Computed values

A neutral Zr vacancy in ZrMn2B2 [I4/mmm] (25-atom cell, from the pure elements) was studied in PET-OMat-S (machine-learned potential), where its formation energy E_f equals 5.27 eV.
Within vdW-DF, neutral In on the Ga site (InGa) (site 1 of 4) in InGa4AlSb6 [Pm] (relative to the pure elements, supercell of 24 atoms) (remark: doubtful: it includes the strain energy of another functional's geometry) is found to have a formation energy E_f of 0.53 eV.
Neutral Ti on the Fe site (TiFe) (site 2 of 4) in Ti3Fe8Pt [P3m1] (relative to the pure elements, supercell of 36 atoms) was studied in DFT-PBEsol, where its formation energy E_f equals -0.41 eV.
A neutral H interstitial in Ta2W4Mo [R-3m] (28-atom cell, from the pure elements) was studied in PET-OMAD-S (machine-learned potential), where its formation energy E_f equals 0.16 eV.
Within MACE-MPA-0 (machine-learned potential), a neutral Pd-site vacancy (VPd) (site 2 of 4) in Pd7Cu4In [P-1] (relative to the pure elements, supercell of 24 atoms) is found to have a formation energy E_f of 1.25 eV.
Within DFT-HSE06, a neutral Cr vacancy in BaZnCr2O8 [R-3] (36-atom cell, from the pure elements) is found to have a formation energy E_f of 13.99 eV.
Within DFT-HSE06, a neutral Ca-site vacancy (VCa) in Ca2MgGa3Al4 [P-4m2] (relative to the pure elements, supercell of 30 atoms) (remark: doubtful: it includes the strain energy of another functional's geometry) is found to have a formation energy E_f of 2.44 eV.
Within DFT-PBEsol, neutral Nb on the Pt site (NbPt) (site 2 of 4) in Zr2NbPt9 [P4/mmm] (relative to the pure elements, supercell of 24 atoms) is found to have a formation energy E_f of 1.33 eV.
A neutral O interstitial (O_{i}) in Mo2C [Pnnm] (24-atom supercell, Mo-rich conditions) was studied in vdW-DF2 (remark: doubtful: it includes the strain energy of another functional's geometry), where its formation energy E_f equals -0.24 eV.
A neutral Ba-site vacancy (VBa) (16-fold site) in BaHBr2 [P2/m] (relative to the pure elements, supercell of 32 atoms) was studied in DFT (LDA) (remark: doubtful: it includes the strain energy of another functional's geometry), where its formation energy E_f equals 9.31 eV.
Within DFT-PBEsol, neutral Hf on the Ni site (HfNi) in HfNi2As2 [P-3m1] (relative to the pure elements, supercell of 30 atoms) is found to have a formation energy E_f of 0.09 eV.
A neutral Al-site vacancy (VAl) in Sc2Ga8Al [P4/mmm] (relative to the pure elements, supercell of 44 atoms) was studied in r2SCAN+SOC (remark: doubtful: it includes the strain energy of another functional's geometry), where its formation energy E_f equals 0.12 eV.
A neutral Ar interstitial in RbKSr2I6 [R3] (30-atom cell, from the pure elements) was studied in DFT-PBEsol, where its formation energy E_f equals 0.25 eV.
A neutral Ti-site vacancy (VTi) (site 1 of 3) in Ti5O [C2/c] (36-atom supercell, Ti-rich conditions) was studied in SG4 (remark: doubtful: it includes the strain energy of another functional's geometry), where its formation energy E_f equals 2.93 eV.
Within r2SCAN+SOC, neutral Y on the Sc site (YSc) in YScPd2 [Fm-3m] (relative to the pure elements, supercell of 32 atoms) is found to have a formation energy E_f of 0.00 eV.
Within GAM, a neutral Sn vacancy (site 5 of 5) in Sn5Si2Ge7 [R3m] (42-atom cell, from the pure elements) (remark: doubtful: it includes the strain energy of another functional's geometry) is found to have a formation energy E_f of -1.01 eV.